First-principles data

Si [P21/m], at 6 GPa; GGA-PBEsol; wavenumber of the lowest-lying optical phonon at the Brillouin zone centre (negative if imaginary) -37.78 cm-1
tetragonal Pt5InAs [P4/mmm]; r²SCAN; formation energy -0.40 eV/atom